GaAlB2N4 (space group R3m) | PET-OMAD-S (machine-learned potential) | elastic constant C44 114.5 GPa | Poisson's ratio (Hill average) 0.271 | Vickers hardness (empirical estimate) 20.32 GPa | longitudinal speed of sound in a polycrystal 9.952 km/s | transverse speed of sound in a polycrystal 5.578 km/s | elastic Debye temperature 910.5 K
gold (Au) | DFT-PBEsol | elastic constant C44 35.44 GPa | Poisson's ratio (Hill average) 0.435 | longitudinal speed of sound in a polycrystal 3.289 km/s | transverse speed of sound in a polycrystal 1.113 km/s | elastic Debye temperature 146.7 K; vs experiment: C44 42 GPa (fcc), Poisson's ratio 0.44 (annealed), longitudinal speed of sound 3316 m/s, or 3.316 km/s, transverse speed of sound 1200 m/s (293 K, hard drawn), Debye temperature 170 K (approximate)
Al2C2Sc2Sn (space group R3m, No. 160) | SevenNet-0 (machine-learned potential) | elastic constant C44 22.60 GPa
hexagonal diamond silicon (space group P63/mmc, No. 194) | GFN1-xTB (tight binding) | elastic constant C44 34.64 GPa
BiGa4Sb3 (space group P-4m2, No. 115) | SevenNet-l3i5 (machine-learned potential) | elastic constant C44 20.32 GPa
Cd5HgSe5Te (space group P3m1, No. 156) | PET-OMat-S (machine-learned potential) | elastic constant C44 12.63 GPa
CoMnNi6 (space group P4/mmm, No. 123) | MACE-MPA-0 (machine-learned potential) | elastic constant C44 127.9 GPa
Ce2CuS4 (space group I4/mmm, No. 139) | MACE-MPA-0 (machine-learned potential) | elastic constant C44 9.41 GPa
PbSi6Sn (space group P-42m, No. 111) | DFT (LDA) (remark: doubtful) | elastic constant C44 53.96 GPa | Poisson's ratio (Hill average) 0.263 | longitudinal speed of sound in a polycrystal 5.465 km/s | transverse speed of sound in a polycrystal 3.100 km/s | elastic Debye temperature 360.0 K
LiMg (space group Pm-3m, No. 221), in the MgAg lattice | DFT-PBE | elastic constant C44 33.26 GPa
4H-germanium (space group P63/mmc, No. 194), starting from the P63/mmc structure | GFN1-xTB (tight binding) | elastic constant C44 27.79 GPa | Poisson's ratio (Hill average) 0.311 | Vickers hardness (empirical estimate) 4.560 GPa | longitudinal speed of sound in a polycrystal 4.713 km/s | transverse speed of sound in a polycrystal 2.470 km/s | elastic Debye temperature 283.7 K; vs experiment: Ge (Fd-3m): Poisson's ratio 0.28, microindentation hardness 800 kgf/mm², or 7.85 GPa (single crystal), longitudinal speed of sound 5.41 km/s, transverse speed of sound 3.26 km/s; Ge (phase not stated): Debye temperature 366 K (1 to 4 K, calorimetric)
InBSb2 (space group P3m1) | PET-OMat-S (machine-learned potential) | elastic constant C44 20.20 GPa | Poisson's ratio (Hill average) 0.348 | Vickers hardness (empirical estimate) 2.451 GPa | longitudinal speed of sound in a polycrystal 3.424 km/s | transverse speed of sound in a polycrystal 1.652 km/s | elastic Debye temperature 187.2 K
Co3MnPbSn3 (space group R3, No. 146) | MACE-MPA-0 (machine-learned potential) | elastic constant C44 32.28 GPa | Poisson's ratio (Hill average) 0.390 | longitudinal speed of sound in a polycrystal 3.700 km/s | transverse speed of sound in a polycrystal 1.572 km/s | elastic Debye temperature 205.4 K
GaIn2Sb3 (space group P3m1, No. 156) | DFT-PBE | elastic constant C44 18.64 GPa | Poisson's ratio (Hill average) 0.276 | Vickers hardness (empirical estimate) 3.068 GPa | longitudinal speed of sound in a polycrystal 3.502 km/s | transverse speed of sound in a polycrystal 1.949 km/s | elastic Debye temperature 198.7 K
Ga2AsBi (space group P-4m2), on the lattice of Ga2AsSb | DFT-PBEsol (remark: doubtful) | elastic constant C44 29.98 GPa | Poisson's ratio (Hill average) 0.337 | longitudinal speed of sound in a polycrystal 3.782 km/s | transverse speed of sound in a polycrystal 1.877 km/s | elastic Debye temperature 212.9 K
AlGaInP3 (space group P3m1, No. 156), in the InGaAlAs3 lattice | PET-OMat-S (machine-learned potential) | elastic constant C44 33.55 GPa | Poisson's ratio (Hill average) 0.137 | longitudinal speed of sound in a polycrystal 5.117 km/s | transverse speed of sound in a polycrystal 3.320 km/s | elastic Debye temperature 367.8 K
As2Ga3P (space group P3m1, No. 156), in the Al3PAs2 lattice | MACE-MPA-0 (machine-learned potential) | elastic constant C44 34.64 GPa | Poisson's ratio (Hill average) 0.281 | longitudinal speed of sound in a polycrystal 5.144 km/s | transverse speed of sound in a polycrystal 2.840 km/s | elastic Debye temperature 334.1 K
Al3Ga2N6Y (space group P3m1, No. 156) | MACE-MPA-0 (machine-learned potential) | elastic constant C44 116.5 GPa | Poisson's ratio (Hill average) 0.258 | longitudinal speed of sound in a polycrystal 8.171 km/s | transverse speed of sound in a polycrystal 4.665 km/s | elastic Debye temperature 720.3 K
silver (Ag) | optB88-vdW | elastic constant C44 49.64 GPa | Poisson's ratio (Hill average) 0.368 | longitudinal speed of sound in a polycrystal 3.761 km/s | transverse speed of sound in a polycrystal 1.717 km/s | elastic Debye temperature 220.7 K; vs experiment: C44 46 GPa (cubic, single crystal, 298 K), Poisson's ratio 0.366 (300 K), longitudinal speed of sound 3.6 km/s (isotropic), transverse speed of sound 1.59 km/s (polycrystal, 293 K), Debye temperature 215 K (fcc)
FePd (space group R-3m, No. 166) | MACE-MPA-0 (machine-learned potential) | elastic constant C44 54.04 GPa | Poisson's ratio (Hill average) 0.327 | longitudinal speed of sound in a polycrystal 5.103 km/s | transverse speed of sound in a polycrystal 2.589 km/s | elastic Debye temperature 357.7 K
CSi5 (space group I-4m2) | GFN1-xTB (tight binding) | elastic constant C44 72.35 GPa
B2 RuTi (space group Pm-3m, No. 221) | DFT-PBE | elastic constant C44 87.52 GPa | Poisson's ratio (Hill average) 0.284 | longitudinal speed of sound in a polycrystal 6.529 km/s | transverse speed of sound in a polycrystal 3.589 km/s | elastic Debye temperature 487.1 K
ordered Sn0.5Ge0.5N (space group R3m, No. 160) | DFT-PBE | elastic constant C44 -1.13 GPa
AlCoCu (space group P3m1, No. 156) | MACE-MPA-0 (machine-learned potential) | elastic constant C44 58.21 GPa | Poisson's ratio (Hill average) 0.320 | longitudinal speed of sound in a polycrystal 5.581 km/s | transverse speed of sound in a polycrystal 2.870 km/s | elastic Debye temperature 415.9 K
GaIn5N6 (space group P-6m2) | PET-OMat-S (machine-learned potential) | elastic constant C44 73.99 GPa | Poisson's ratio (Hill average) 0.311 | longitudinal speed of sound in a polycrystal 5.414 km/s | transverse speed of sound in a polycrystal 2.834 km/s | elastic Debye temperature 384.8 K
ordered ZnS0.5Se0.5 (space group P-4m2, No. 115) | PET-OMAD-S+D3(BJ) (machine-learned potential) | elastic constant C44 42.26 GPa | Poisson's ratio (Hill average) 0.320 | longitudinal speed of sound in a polycrystal 4.790 km/s | transverse speed of sound in a polycrystal 2.466 km/s | elastic Debye temperature 302.2 K
AgInNiPd (space group P3m1, No. 156) | PET-OMat-S (machine-learned potential) | elastic constant C44 43.23 GPa | Poisson's ratio (Hill average) 0.383 | longitudinal speed of sound in a polycrystal 3.778 km/s | transverse speed of sound in a polycrystal 1.643 km/s | elastic Debye temperature 216.1 K
BGaP2 (space group P-4m2, No. 115) | SevenNet-0 (machine-learned potential) | elastic constant C44 47.22 GPa
Co3Pd (space group R-3m, No. 166) | PET-OMat-S (machine-learned potential) | elastic constant C44 73.89 GPa | Poisson's ratio (Hill average) 0.294 | longitudinal speed of sound in a polycrystal 5.593 km/s | transverse speed of sound in a polycrystal 3.020 km/s | elastic Debye temperature 436.3 K
MgPd (space group P4/mmm, No. 123) | PET-OMAD-S (machine-learned potential) | elastic constant C44 65.43 GPa | Poisson's ratio (Hill average) 0.331 | longitudinal speed of sound in a polycrystal 4.616 km/s | transverse speed of sound in a polycrystal 2.321 km/s | elastic Debye temperature 310.5 K
CuRu (space group Pm-3m, No. 221), in the RuAl lattice | DFT-PBEsol | elastic constant C44 153.5 GPa | Poisson's ratio (Hill average) 0.363
Ge2Ni6Si (space group P-6, No. 174) | PET-OMat-S (machine-learned potential) | elastic constant C44 92.26 GPa | Poisson's ratio (Hill average) 0.337 | longitudinal speed of sound in a polycrystal 5.597 km/s | transverse speed of sound in a polycrystal 2.776 km/s | elastic Debye temperature 408.9 K